Simulation summary

| compound | case | method | remark | infrared intensity (per cell, summed over both in-plane directions) [km/mol] |
|---|---|---|---|---|
| (101)-oriented alpha-cristobalite SiO2 with 4.9 Q3 Si-OH surface sites per nm² | band of the Hf-O stretch of OH bonded to Hf and Ta (mixed with the Ta-O stretch of OH bonded to Hf and Ta; one mode per cell) at the reacting site after the step Ta-O-H* + HfCl4 → Ta-O-HfCl3* + HCl (earlier: TaCl5 binds at O-H and loses Cl as HCl, then H2O replaces the grafted group's Cl with OH, releasing HCl (four times)), 1.6 nm² cell | PBEsol | not checked against measurements; the product may have lower forms; rough, from few k-points | 27 |